First-principles data

1. Ti3ZnO (space group Cmcm): r2SCAN magnetic moment per atom 0.00 μB/atom
2. ZrZn (space group Pm-3m): r2SCAN theoretical bandgap 0.00 eV
3. AgGeSiP3 (space group Cc), carriers: holes, per-atom: 0.1: r2SCAN superconducting critical temperature T_c at a hole concentration of 0.1 per atom in r2SCAN 0.0 K, r2SCAN superconducting transition temperature from anisotropic theory with 0.1 holes per atom 0.1 K, λ (r2SCAN, 0.1 holes/atom) 0.31, logarithmic average phonon frequency ω_log at 0.1 holes per atom in r2SCAN 14.7 meV
4. Li2CdGeO4 (space group Pmn21): HSE06, with r2SCAN's spin-orbit correction theoretical absorber energy bandgap (E_g) in the photodiode 4.20 eV